compound & system & method & remark & In 1s XPS binding energy shift (initial-state approximation) referenced to the mean of all In sites in the defect-free film [eV] & defect-induced initial-state shift in the In 1s binding energy of the same atom [eV] \\
\hline
underdense amorphous InGaZnO$_4$ of density 5.53 g/cm³ & In atom (bonded to 5 O; 2.63 Å from the defect) at interstitial H (charge +1; as a hydroxyl; nearest metals Zn at 2.5 Å, In at 2.6 Å, In at 2.6 Å, In at 2.7 Å and Ga at 2.9 Å) & r2SCAN & not checked against measurements; a learned potential made the glass; without the cell's charged background, about 0.2 eV higher per unit of positive charge; with the core hole its sign may differ & 0.17 & 0.13 \\
amorphous oxide with a metal composition of In:Ga:Zn = 2:1:1 & In atom (bonded to 5 O; 3.41 Å from the defect) at interstitial H (charge -1; as a hydroxyl; nearest metals Ga at 2.4 Å, Zn at 2.5 Å, In at 2.6 Å, Zn at 2.7 Å and Ga at 3.1 Å) & r2SCAN & not checked against measurements; a learned potential made the glass; metals trap two of the electrons, and in HSE06 such forms are almost never as stable as charge +1; includes a lasting rearrangement of the glass; without the cell's charged background, about 0.2 eV higher per unit of positive charge; with the core hole its sign may differ & 0.03 & 0.06 \\